First-principles data

- Ag4Pt3 [Imm2]: GGA-PBEsol ρ 15.28 g cm⁻³, average nearest-neighbor distance 2.769 Å, lattice constant a 2.777 Å, lattice parameter b 4.050 Å, cell parameter along the c axis 19.65 Å, ⟨d⟩ from the Ag site to its 12 NNs 2.821 Å
- ScRhCoSi2 [C2]: r²SCAN ρ 6.043 g cm⁻³, average nearest-neighbor distance 2.393 Å, lattice constant a 5.482 Å, lattice parameter b 16.39 Å, cell parameter along the c axis 5.549 Å, cell angle beta (conventional cell) 119.6 deg
- WCo4Au4 [Cm]: GGA-PBEsol ρ 15.87 g cm⁻³, average nearest-neighbor distance 2.501 Å, lattice constant a 12.07 Å, lattice parameter b 3.429 Å, cell parameter along the c axis 8.313 Å, cell angle beta (conventional cell) 132.8 deg
- Zr6Pb2O [P-3m1]: GGA-PBEsol ρ 9.078 g cm⁻³, average nearest-neighbor distance 2.446 Å, lattice constant a 6.345 Å, cell parameter along the c axis 5.130 Å, mean first-shell distance at the Zr site 2.248 Å
- HfZr2S2Te3Se [Cm], Cm order with 38% unlike pairs: r2SCAN+D3(BJ) ρ 6.001 g cm⁻³, average nearest-neighbor distance 2.676 Å
- Mn2Fe3Pt2Ni3 [P4/mmm]: GGA-PBEsol (remark: not the ground state) ρ 11.46 g cm⁻³, average nearest-neighbor distance 2.518 Å, lattice constant a 2.647 Å, cell parameter along the c axis 17.45 Å, ⟨d⟩ from the Pt site to its 12 NNs 2.662 Å
- Sn2Pt3S4Se6 [P3m1]: rev-vdW-DF2 ρ 7.270 g cm⁻³, average nearest-neighbor distance 2.558 Å, lattice constant a 3.742 Å, cell parameter along the c axis 26.84 Å, ⟨d⟩ from the Sn site to its 6 NNs 2.640 Å
- Ru10CuPd [P-6m2]: GGA-PBEsol ρ 12.27 g cm⁻³, average nearest-neighbor distance 2.601 Å, lattice constant a 2.688 Å, cell parameter along the c axis 25.55 Å, ⟨d⟩ from the Ru site to its 12 NNs 2.656 Å
- CaSrCrSnO6 [F-43m]: r²SCAN ρ 5.423 g cm⁻³, average nearest-neighbor distance 2.089 Å, lattice constant a 7.846 Å, ⟨d⟩ from the Ca site to its 12 NNs 2.775 Å
- MgHgBe2Te4 [R3m]: HSE ρ 5.564 g cm⁻³, average nearest-neighbor distance 2.566 Å, lattice constant a 4.257 Å, cell parameter along the c axis 42.97 Å, ⟨d⟩ from the Be site to its 4 NNs 2.530 Å
- Pb4SSe2Te [Cmmm]: HSE ρ 7.968 g cm⁻³, average nearest-neighbor distance 3.052 Å
- VRu3 [Pm-3m]: r²SCAN ρ 10.88 g cm⁻³, average nearest-neighbor distance 2.673 Å, lattice constant a 3.780 Å, ⟨d⟩ from the Ru site to its 12 NNs 2.673 Å
- CoPtRh3Al3 [P4mm]: r²SCAN ρ 10.19 g cm⁻³, average nearest-neighbor distance 2.527 Å, lattice constant a 2.877 Å, cell parameter along the c axis 12.68 Å, mean first-shell distance at the Rh site 2.731 Å
- PbTaNO2 [P4/mmm]: r²SCAN ρ 10.79 g cm⁻³, average nearest-neighbor distance 2.188 Å, lattice constant a 4.019 Å, cell parameter along the c axis 4.139 Å, ⟨d⟩ from the Pb site to its 12 NNs 2.870 Å
- Tl2WF6 [P-3m1]: GGA-PBEsol ρ 7.857 g cm⁻³, average nearest-neighbor distance 2.177 Å, lattice constant a 6.117 Å, cell parameter along the c axis 4.609 Å, ⟨d⟩ from the W site to its 6 NNs 1.963 Å
- YLuIn2Al4 [P4/mmm]: GGA-PBEsol ρ 6.248 g cm⁻³, average nearest-neighbor distance 3.025 Å, lattice constant a 4.336 Å, cell parameter along the c axis 8.501 Å, ⟨d⟩ from the Lu site to its 12 NNs 3.031 Å
- TiCo4Ir [F-43m]: r²SCAN (remark: doubtful) ρ 10.87 g cm⁻³, average nearest-neighbor distance 2.476 Å, lattice constant a 6.624 Å, ⟨d⟩ from the Ir site to its 16 NNs 2.777 Å
- PtCo3Al4 [P4/mmm]: r²SCAN ρ 8.276 g cm⁻³, average nearest-neighbor distance 2.479 Å, lattice constant a 2.801 Å, cell parameter along the c axis 12.27 Å, ⟨d⟩ from the Pt site to its 14 NNs 2.797 Å
- Ni3Tl2Se2 [R-3m]: r²SCAN ρ 9.567 g cm⁻³, average nearest-neighbor distance 2.437 Å, lattice constant a 5.524 Å, cell parameter along the c axis 14.64 Å, mean first-shell distance at the Tl site 2.989 Å
- Mn2FePtCo2 [P4mm]: GGA-PBEsol ρ 10.91 g cm⁻³, average nearest-neighbor distance 2.468 Å, lattice constant a 2.863 Å, cell parameter along the c axis 8.894 Å, ⟨d⟩ from the Co site to its 12 NNs 2.586 Å
- platinum pernitride (PtN2) [Pa-3], +0.5% uniaxial strain along [001]: HSE ρ 13.49 g cm⁻³, average nearest-neighbor distance 1.632 Å, shortest Pt–X distance (X in the first shell) 2.066 Å, longest Pt–neighbour distance in the first coordination sphere 2.074 Å, mean transverse normal strain -0.052 %
- ScLi4Sn [F-43m]: r²SCAN ρ 2.943 g cm⁻³, average nearest-neighbor distance 2.817 Å, lattice constant a 7.559 Å, ⟨d⟩ from the Li site to its 6 NNs 2.673 Å
- Ni3CoInBi [P-6m2]: r²SCAN ρ 10.90 g cm⁻³, average nearest-neighbor distance 2.510 Å, lattice constant a 4.309 Å, cell parameter along the c axis 5.294 Å, ⟨d⟩ from the Co site to its 11 NNs 2.709 Å
- Ni3Au2AgBi2 [Amm2]: r²SCAN ρ 12.65 g cm⁻³, average nearest-neighbor distance 2.683 Å, lattice constant a 4.113 Å, lattice parameter b 6.626 Å, cell parameter along the c axis 10.56 Å, ⟨d⟩ from the Bi site to its 12 NNs 2.989 Å